DFT results

Compound, Space group, System, Method, Density of states within about 0.2 eV of the Fermi level [states/eV per atom]
Ta3Pt4, I4/mmm, "(110) surface, 11.9 Å film", DFT (r2SCAN), 0.489